Task: estimate the PBE result for ScTaAlC (P63mc).
Answer: E_f -0.6 eV per atom

Task: estimate the r²SCAN result for GdRu5Si3B (P4/nmm).
Answer: E_f -0.6 eV per atom

Task: estimate the r²SCAN result for Y2Mn3Fe (R-3m).
Answer: E_f 0.0 eV per atom

Q: What does r²SCAN give for AsF5 (P63/mmc)?
A: The E_f is -2.2 eV per atom.

Task: estimate the r²SCAN result for Ti2TcPt (Fm-3m).
Answer: E_f -0.8 eV per atom

Task: estimate the r²SCAN result for U4BeSi3 (Pmm2).
Answer: E_f -0.3 eV per atom

Q: What does r2SCANh give for Mg7Al2O10 (P2/m)?
A: The E_f is -3.1 eV per atom.

Task: estimate the r²SCAN result for LiBeP (P63mc).
Answer: E_f -0.6 eV per atom

Task: estimate the r2SCAN+U result for Na3CrF6 (P-31c).
Answer: E_f -3.1 eV per atom

Q: What does r2SCAN+rVV10 give for Cs2Sn2O3 (R-3m)?
A: The E_f is -1.6 eV per atom.

Task: estimate the r²SCAN result for CeMnRu2Si2 (Cmmm).
Answer: E_f -0.7 eV per atom

Q: What does r²SCAN give for Cs2AgSnAs2Cl (I-4m2)?
A: The E_f is -0.8 eV per atom.